According to r2SCAN, Bi1 In1 Mg2 O6 (R3, rhombohedral) has an elastic constant C11 of 266 GPa, an elastic constant C12 of 110 GPa, an elastic constant C13 of 87.7 GPa, an elastic constant C33 of 229 GPa, an elastic constant C44 of 78.8 GPa and an elastic constant C14 of 3.9 GPa. At the r2SCAN level, In2 Sc3 Y3 (Pmmm, orthorhombic) shows an elastic constant C44 of 47.5 GPa, an elastic constant C55 of 37.2 GPa and an elastic constant C66 of 31.3 GPa. According to r2SCAN, copper ditelluride (CuTe2) (Pa-3, cubic) has an elastic constant C11 of 77.0 GPa, an elastic constant C12 of 43.5 GPa and an elastic constant C44 of 27.1 GPa. At the r²SCAN+U level, double perovskite Sr2NiUO6 shows an elastic constant C44 of 61.8 GPa, an elastic constant C55 of 54.5 GPa, an elastic constant C66 of 49.5 GPa, an elastic constant C15 of -1.6 GPa, an elastic constant C25 of 0.2 GPa and an elastic constant C35 of 2.5 GPa. According to r2SCAN, Cs1 Gd1 Mo2 O8 (P2/c, monoclinic) has an elastic constant C46 of 3.5 GPa. At the r²SCAN+rVV10 level, C7H5CdN3S2 (P21/c) shows an elastic constant C11 of 45.4 GPa, an elastic constant C12 of 11.1 GPa, an elastic constant C13 of 13.0 GPa, an elastic constant C22 of 24.3 GPa, an elastic constant C23 of 10.2 GPa and an elastic constant C33 of 16.7 GPa. At the r2SCAN level, CuInHfS3 (Cmcm) shows an elastic constant C11 of 119 GPa, an elastic constant C12 of 20.4 GPa, an elastic constant C13 of 16.2 GPa, an elastic constant C22 of 53.4 GPa, an elastic constant C23 of 15.6 GPa and an elastic constant C33 of 145 GPa. At the r2SCAN level, Ag1 F5 Ir1 (C2/c, monoclinic) shows an elastic constant C11 of 62.2 GPa, an elastic constant C12 of 11.2 GPa, an elastic constant C13 of 32.0 GPa, an elastic constant C22 of 59.5 GPa, an elastic constant C23 of -1.7 GPa and an elastic constant C33 of 87.6 GPa.